Calculated properties

Crystal	Symmetry	Functional	Result
rhombohedral intermetallic Ti<sub>2</sub>Au<sub>3</sub>Zn<sub>3</sub>	R3m, #160	r2SCAN	C<sub>abs</sub>/V of a small sphere in water (400–700 nm) 13 μm²/μm³; C<sub>abs</sub>/V of a small sphere in water (700–1350 nm) 6.3 μm²/μm³
Y2Fe2C3	C2/m	r2SCAN	4d-projected electron count per Y site in the occupied bands 2.1; 3d-projected electron count per Fe site in the occupied bands 6.7; band center ε_3d − E<sub>F</sub> of occupied Fe states -2.81 eV; 2p-projected electron count per C site in the occupied bands 3.3; band center ε_2p − E<sub>F</sub> of occupied C states -4.02 eV